When Si substituting for O (Si(O)) in β-gallium oxide (three-coordinate oxygen site bonded to two tetrahedral gallium atoms, charge-neutral, silicon displaced from the site on relaxation, 1 × 10²⁰ defects per cm³) is calculated with HSE06 (partly with r2SCAN force constants) + T-matrix and Boltzmann transport (remark: the same calculation in r2SCAN missed its lab check), the mean defect-induced phonon scattering rate at 1.5 THz is 3.1 ns⁻¹, the mean defect-induced phonon scattering rate at 2 THz is 16 ns⁻¹, the mean defect-induced phonon scattering rate at 3 THz is 130 ns⁻¹, the mean defect-induced phonon scattering rate at 4 THz is 130 ns⁻¹ and the mean defect-induced phonon scattering rate at 6 THz is 130 ns⁻¹.
When Ir substituting for Ga (Ir(Ga)) in zincblende gallium arsenide (net charge +1, 1 unpaired e⁻, 1E20 defects/cc, free-carrier scattering omitted) is calculated with r2SCAN + T-matrix and Boltzmann transport (remark: this method missed its lab check on dopants that give free carriers; the defect's scattering is probably a little low; leaves out scattering by the defect's spin or reorientation; rough, as its electronic state depends on the k-points), the mean defect-induced phonon scattering rate at 0.5 THz is 0.62 ns⁻¹, the mean defect-induced phonon scattering rate at 1 THz is 36 ns⁻¹, the mean defect-induced phonon scattering rate at 1.5 THz is 160 ns⁻¹, the mean defect-induced phonon scattering rate at 2 THz is 77 ns⁻¹, the mean defect-induced phonon scattering rate at 3 THz is 53 ns⁻¹ and the mean defect-induced phonon scattering rate at 4 THz is 38 ns⁻¹.
We ran r2SCAN + T-matrix and Boltzmann transport on Rh substituting for C (Rh(C)) in 4H-silicon carbide (4H polytype, C k site, charge state -1, Rh relaxed off-site, free-carrier scattering neglected, defect concentration 1×10²⁰ cm⁻³) (remark: this method missed its lab check on dopants that give free carriers; the defect's scattering is probably a little low) and found that its mean defect-induced phonon scattering rate at 2 THz is 1.4 ns⁻¹, its mean defect-induced phonon scattering rate at 3 THz is 14 ns⁻¹, its mean defect-induced phonon scattering rate at 4 THz is 230 ns⁻¹, its mean defect-induced phonon scattering rate at 6 THz is 150 ns⁻¹, its mean defect-induced phonon scattering rate at 8 THz is 120 ns⁻¹ and its mean defect-induced phonon scattering rate at 12 THz is 140 ns⁻¹.
We ran PBEsol (partly with r2SCAN force constants) + T-matrix and Boltzmann transport on substitutional Se (Se(Si)) in diamond cubic silicon (space group Fd-3m, No. 227) (charge q = 0, n_def = 1×10²⁰ cm⁻³) (remark: the same calculation in r2SCAN missed its lab check; rough, as its electronic state depends on the k-points; the force constants are rough; sensitive to a small gap between the defect's levels) and found that its mean defect-induced phonon scattering rate at 1 THz is 0.54 ns⁻¹, its mean defect-induced phonon scattering rate at 1.5 THz is 3.5 ns⁻¹, its mean defect-induced phonon scattering rate at 2 THz is 19 ns⁻¹, its mean defect-induced phonon scattering rate at 3 THz is 200 ns⁻¹, its mean defect-induced phonon scattering rate at 4 THz is 110 ns⁻¹ and its mean defect-induced phonon scattering rate at 6 THz is 140 ns⁻¹.
When Ge on As's site in zinc-blende AlAs (space group F-43m) (charge +1, 2 unpaired electrons, no free-carrier scattering, 1e20 defects/cm³) is calculated with PBEsol (partly with r2SCAN force constants) + T-matrix and Boltzmann transport (remark: the same calculation in r2SCAN missed its lab check on dopants that give free carriers; the defect's scattering is probably a little low; leaves out scattering by the defect's spin or reorientation; rough, as its electronic state depends on the k-points; sensitive to a small gap between the defect's levels), the mean defect-induced phonon scattering rate at 0.5 THz is 0.074 ns⁻¹, the mean defect-induced phonon scattering rate at 1 THz is 1.5 ns⁻¹, the mean defect-induced phonon scattering rate at 1.5 THz is 11 ns⁻¹, the mean defect-induced phonon scattering rate at 2 THz is 64 ns⁻¹, the mean defect-induced phonon scattering rate at 3 THz is 74 ns⁻¹ and the mean defect-induced phonon scattering rate at 4 THz is 71 ns⁻¹.
When Zr substituting for Mg (Zr(Mg)) in periclase (magnesium oxide) (net charge +1, 1 unpaired e⁻, 1E20 defects/cc, free-carrier scattering omitted) is calculated with HSE06 (partly with r2SCAN force constants) + T-matrix and Boltzmann transport (remark: the same calculation in r2SCAN missed its lab check on dopants that give free carriers; the defect's scattering is probably a little low; leaves out scattering by the defect's spin or reorientation), the mean defect-induced phonon scattering rate at 2 THz is 0.95 ns⁻¹, the mean defect-induced phonon scattering rate at 3 THz is 5.4 ns⁻¹, the mean defect-induced phonon scattering rate at 4 THz is 29 ns⁻¹, the mean defect-induced phonon scattering rate at 6 THz is 180 ns⁻¹, the mean defect-induced phonon scattering rate at 8 THz is 89 ns⁻¹ and the mean defect-induced phonon scattering rate at 12 THz is 170 ns⁻¹.
When Cr substituting for Zn (Cr(Zn)) in zincite (zinc oxide) (1 × 10^20 defects per cm^3, each with charge +2 and 2 unpaired electrons, no phonon scattering by free carriers) is calculated with r2SCAN + T-matrix and Boltzmann transport (remark: this method missed its lab check on dopants that give free carriers; the defect's scattering is probably a little low; leaves out scattering by the defect's spin or reorientation; the longest shear waves are probably too slow), the mean defect-induced phonon scattering rate at 0.5 THz is 0.024 ns⁻¹ and the mean defect-induced phonon scattering rate at 1 THz is 0.28 ns⁻¹.
When interstitial Fe in wurtzite GaN (space group P63mc) (charge +3, 5 unpaired electrons, no free-carrier scattering, 1e20 defects/cm³) is calculated with r2SCAN + T-matrix and Boltzmann transport (remark: this method missed its lab check on dopants that give free carriers; the defect's scattering is probably a little low; leaves out scattering by the defect's spin or reorientation), the mean defect-induced phonon scattering rate at 1 THz is 0.094 ns⁻¹, the mean defect-induced phonon scattering rate at 1.5 THz is 0.60 ns⁻¹, the mean defect-induced phonon scattering rate at 2 THz is 2.7 ns⁻¹, the mean defect-induced phonon scattering rate at 3 THz is 110 ns⁻¹, the mean defect-induced phonon scattering rate at 4 THz is 130 ns⁻¹ and the mean defect-induced phonon scattering rate at 6 THz is 130 ns⁻¹.